According to transition-state theory on optB88-vdW//r2SCAN+rVV10, the reaction C6H6O3P* + H* → PhPO3H2 at a full inhibitor layer of phenylphosphonic acid (bound by PhPO3H2 + OH* → PC6H6O3* + H2O; 3.6 per nm²) on amorphous Al2O3 with 7.2 OH per nm² (1.11 nm² cell) (remark: r2SCAN+rVV10 missed its lab check on layers' densities and losses; one patch of a glass that a learned potential made; the saddle may be that of another motion; the slab has a lower form; with estimated vibrations) has a 250 °C rate constant in the forward direction, as log10(k/s⁻¹) of -1.2. According to transition-state theory on rev-vdW-DF2//r2SCAN+rVV10, the reaction C5H9O2* → C5H9O* + O* at a full inhibitor layer of pivalic acid (bound by tBuCOOH → C5H9O2* + ½ H2; 3.8 per nm²) on bare Ru(0001) (1.57 nm² cell) (remark: r2SCAN+rVV10 missed its lab check on layers' densities and losses) has a 250 °C rate constant in the forward direction, as log10(k/s⁻¹) of 5.2.